Calculated properties

- CdHg3O4 [Pm], -2% biaxial strain in the (010) plane: HSEsol+SOC theoretical smallest direct gap 2.102 eV
- TiSnPtS6 [P3m1], +1.8% shear strain between [1-100] and [11-20]: SG4 theoretical smallest direct gap 0.424 eV
- CsMgTlF4 [I4mm]: HSE06 theoretical smallest direct gap 5.592 eV, hole mass (harmonic mean over directions) 1.240 m_e, shear modulus (Hill average) 12.55 GPa, Young's modulus (Hill average) 32.95 GPa, elastic constant C11 66.86 GPa, elastic constant C12 27.55 GPa
- Ca2In3GaTe8 [Pm], +3.6% biaxial strain in the (010) plane: optPBE-vdW theoretical smallest direct gap 0.921 eV